DFT results

The boron–silicon complex (BGe–SiGe) in diamond-cubic germanium [Fd$\bar{3}$m] (exp. lattice, q = -1, C3v) was studied in DFT-PBEsol, where its defect bond length d_B-Si from a single-k-point calculation in the 64-site supercell equals 2.078 angstrom.